First-principles data

KZn2TlSb2 in P-3m1 / r2SCAN+rVV10 / number of 3p electrons per potassium atom in filled states: 6.0 / occupied K 3p band centre relative to the VBM: -14.67 eV / number of 3d electrons per zinc atom in filled states: 10 / occupied Zn 3d band centre relative to the VBM: -7.39 eV / number of 6s electrons per thallium atom in filled states: 2.0 / occupied Tl 6s band centre relative to the VBM: -5.07 eV
La2CuGa7 in P-4m2 / r²SCAN / ΔHf: -0.58 eV per atom